First-principles data

ωB97X-D3(BJ) predicts that the gas-phase protolysis ScCl3 + CH3OH → Sc(CH3O)Cl2 + HCl has a Sc-O distance (new bond in the first product) of 1.82 Å, a Sc-O Mayer bond order (new bond in the first product) of 1.03, a Hirshfeld charge on the Sc in the first product of 0.74 e, a H-Cl distance (new bond in the second product) of 1.28 Å and a H-Cl Mayer bond order (new bond in the second product) of 0.99.
ωB97X-D3(BJ) predicts that gaseous Sc(OH)3 (name: trihydroxoscandium) has a Sc-O distance (center to ligand) of 1.879 Å and a O-Sc-O angle of 120 degrees.
B3LYP-D4/C-PCM gives the Sc(OH)2(H2O)–OSc(OH)2(H2O) molecule in water (before any attack on the bond shown by the dash, its lowest tautomer has a proton moved) a Sc-O distance (bond to the leaving group) of 2.069 Å.